| Compound | Symmetry | System | Theory | Defect formation energy [eV] |
|---|---|---|---|---|
| W3MoSSe7 | P3m1 | neutral Se vacancy (site 2 of 7), 36-atom cell, from the pure elements | PBE+D3(BJ) | 3.1 |
| Al1 La1 Li2 | Fm3̄m | neutral missing La atom, 32-atom simulation cell, with respect to the elemental phases | PET-OMAD-S (machine-learned potential) | 0.1 |